Computed values

hydroxylated (-111) surface of monoclinic HfO2 with 2.3 terminal and 2.3 bridging OH groups per nm², surface Hf atom (bonded to 7 O; 1.8 Å below the adsorbate-free surface's top heavy atom) beside reacted EtCOOH (split into C3H5O2 (on Hf) and H (on O)), θ = 0.76 nm⁻² / HSE06 ΔSCF on r²SCAN+rVV10 geometries (remark: its lab check passed, but had no case like this; other products may be lower; less sure for a transition metal in a compound) / Hf 4f7/2 binding energy shift relative to the substrate peak 0.18 eV